Calculated properties

According to r²SCAN with HSE06 band edges, crystalline Zr3HfN4 on an a-Al2O3 substrate (remark: a learned potential made the glass; doubtful) has a φBp of 3.307 eV.

At the r²SCAN+rVV10 level, the rutile-type SiO2 (110)/Ni (111) interface shows a vertical distance across the interface of 1.81 Å.

According to r²SCAN+rVV10 with HSE06 band edges, Ibam Ba2ZnSb2(110) on P-3m1 La2O3(0001) has a valence band step from the substrate to the film of 3.28 eV and a conduction band step from the substrate to the film of -1.38 eV.

According to r2SCAN meta-GGA, the 6H-SiC (0001)/RuO2 interface has an energy per unit interface area of -3.41 J/m2.